DFT results

rev-vdW-DF2 run on W(110)-(2×1)-O surface, 0.5 ML O in threefold hollows, band of the W-O stretch of O bonded to Hf and three W (the 3rd highest in wavenumber of 3 such; one mode per cell) at the reacting site after the step HfCl4 → HfCl3* + Cl*, 1.1 nm² supercell (remark: such values missed their lab check in r2SCAN+rVV10; the product may have lower forms) finished: harmonic frequency = 318 cm^-1